- ordered Ta<sub>0.5</sub>Nb<sub>0.5</sub>Ir [#123], +1.6% biaxial strain parallel to (001), zero out-of-plane strain: GGA-PBE mean density of states in a window of roughly ±0.2 eV centred on E<sub>F</sub> 0.808 states/eV per atom
- titanium mononitride (TiN) [#194]: BLYP mean density of states in a window of roughly ±0.2 eV centred on E<sub>F</sub> 0.491 states/eV per atom, average electron speed at the Fermi level 4.807 10⁵ m/s